{"compound": "beta-Ga2O3", "space_group": "C2/m", "system": "Au on Ga's site, charge +1, spin 1/2, on the Ga site with 6 O at a mean 2.00 Å, about C1 symmetry, nucleus: Ga with 4 O at 1.83 to 1.85 Å, 3.42 Å from the atom with the most spin", "method": "DD-PBE0 on HSE06 geometries", "CQ(⁶⁹Ga) [MHz]": 12.2, "spin-up minus spin-down electron count in the atom's Voronoi cell [electrons]": 0.002}